CuInTe2 in I-42d, Sn on Cu's site / the study of a defect (r2SCAN, against HSE06's band edges) / defect formation enthalpy at mid-gap E_F under the growth conditions most favourable to the defect 1.39 eV